compound	symmetry	case	theory	remark	result	measured
LaNa2S3ScSe	Pm, #6	-	r2SCAN	-	shortest Se–X distance (X in the first shell) 2.780 Å; longest Se bond length in the first coordination shell 3.017 Å	-
PRuTa	F-43m, #216	-	r2SCAN	-	electron effective mass m* 0.30 mₑ	-
HfN2STi	I4mm, #107	-	MS0	-	mh* (harmonic average over directions) 0.614 mₑ	-
Hg4SSeTe2	I-42m	+1.2% uniaxial strain along [110]	r2SCAN	without LO-TO splitting	highest optical phonon frequency at Γ 226 cm-1	-
I3Rb2Tl	Immm, #71	(001) plane strained biaxially by -1.5%	PET-OMat-S (machine-learned potential)	without LO-TO splitting	highest optical phonon frequency at Γ 86 cm-1	-
ordered LiSrP0.5As0.5	P-6m2, #187	-	PET-OMat-S (machine-learned potential)	-	wavenumber of the lowest-lying optical phonon at the Brillouin zone centre (negative if imaginary) 88.05 cm-1	-
CuGa2Pd	P4/mmm, #123	-	HSE06	-	formation energy -0.41 eV atom⁻¹	-
InY3	P4/mmm, #123	-	PBEsol	without LO-TO splitting	highest optical phonon frequency at Γ 151 cm-1	-
SbTaTi	I4/mmm, #139	-	LDA	-	formation energy -0.35 eV atom⁻¹	-
O6PbRaW	P312, #149	-	r2SCAN	-	formation energy -2.09 eV atom⁻¹	-
MoNb4Ta	P-3m1, #164	-	PBEsol	-	wavenumber of the lowest-lying optical phonon at the Brillouin zone centre (negative if imaginary) 126.2 cm-1; basal-plane ρe-ph at 300 K 16.71 μΩ-cm; c-axis electron-phonon resistivity at 300 K 16.25 μΩ-cm; total EPC strength λ 0.895; mean free path of electrons at 300 K 3.817 nm	-
MgHfRh4Zn2	P4/mmm	-	r2SCAN+SOC	-	formation energy -0.72 eV atom⁻¹	-
PTO	R3m, #160	-	r2SCAN	-	low-frequency dielectric constant 177.6	PbTiO3 (phase not stated): static permittivity = 200 (approximate, ceramic with PbTiO3 main phase)
vanadium disulfide	R-3m, #166	-	LDA	-	net spin moment 0.00 μB/atom	-
Cd2Al2S2Se3	P-3m1	on the lattice of Mg2Al2S2Se3	LDA	without LO-TO splitting	highest optical phonon frequency at Γ 573 cm-1	-
BaBeCaSb2	Cmc2_1, #36	(100) plane strained biaxially by +1.6%	r2SCAN	-	longest Sb bond length in the first coordination shell 2.739 Å; lattice strain perpendicular to the (100) planes -1.008 %	-